Calculated properties

r2SCAN gives antiperovskite Mg3AsN in Pm-3m a calculated lowest direct bandgap of 2.08 eV. r²SCAN+rVV10 predicts that Ac2NiPo6 in Amm2 has a ρ_calc of 9.72 g/cm^3, a decomposition energy (negative if stable) of 108 meV/atom, a cohesive energy of 3.89 eV/atom and a density of states at the Fermi level of 0.38 per eV per atom. r²SCAN+rVV10 predicts that La4CTe4 in P-43m has an average volume per atom of 32 Å³ per atom. r2SCAN predicts that monoclinic RhBi2 has a ρ_calc of 11.63 g/cm^3, a decomposition energy (negative if stable) of -39 meV/atom, a cohesive energy of 3.56 eV/atom and a density of states at the Fermi level of 0.17 per eV per atom. In the lab, RhBi2 (P21/c) shows a density of 12.06 g/cm³ (α, powder, 293 K, annealed at 250 C, immersion in CCl4). anisotropic Eliashberg theory in r²SCAN gives A15 Mo3Sn in Pm-3n a r2SCAN superconducting critical temperature from the anisotropic Eliashberg equations of 1.4 K. r²SCAN+rVV10 with independent particles and HSE06's gap, where absorption reaches 1 per μm predicts that germanium selenide in Cmc21 has a photon energy at which the absorption coefficient reaches 1 μm⁻¹ of 0.99 eV. r2SCAN gives CaAlTaO5 in C2/c a net magnetic moment μ of 0.0 Bohr magnetons per atom. r2SCAN gives K4H in P-3m1 a room-temperature resistivity of 11 μΩ cm.